Compound	System	Functional	Remark	dNN(Mo–F) at q = +4 [Å]	dNN(Mo–F) at q = +3 [Å]	dNN(Mo–F) at q = +2 [Å]	dNN(Mo–F) at q = +1 [Å]	dNN(Mo–F) at q = 0 [Å]	dNN(Mo–F) at q = -1 [Å]
rutile magnesium fluoride	molybdenum interstitial	DFT (r2SCAN)	this charge state isn't settled	1.95	2.01	2.08	2.16	2.21	2.26